r²SCAN+rVV10 on rescaled rev-vdW-DF2 geometries run on Al/Sc-terminated Al3Sc(111) with one Al atom 2.5 Å below the surface replaced by Ge (remark: the same calculation in rev-vdW-DF2 missed its lab check on pure metals) finished: substitution energy (Ge taken from solid Ge, Al returned to solid Al) = -0.12 eV, segregation energy (from the like site 4.9 Å deep, negative if this site is favored) = -0.16 eV